crystal  symmetry  system  theory  lowest direct r2SCAN+G0W0 bandgap [eV]  direct QP gap minus fundamental QP gap (G_0W_0 from r2SCAN) [eV]
YBi2O4Cl  No. 123  start: r²SCAN  G₀W₀@r²SCAN  3.10  0.24
MgCdF4  No. 13  -  G₀W₀@r²SCAN  8.71  0.32
BaHf(BO3)2  No. 167  -  G₀W₀@r²SCAN  7.73  0.00
CsLaCdSe3  No. 63  -  G₀W₀@r²SCAN  3.46  0.00
ZnSnCl6  No. 149  start: r²SCAN  G₀W₀@r²SCAN  3.49  0.00
tetragonal cesium pertechnetate  -  start: r²SCAN  G₀W₀@r²SCAN  6.86  0.05
rhombohedral Al4C3  R-3m  start: r²SCAN  G₀W₀@r²SCAN  3.11  0.71
perovskite potassium magnesium trifluoride  No. 221  -  G₀W₀@r²SCAN  12.86  0.33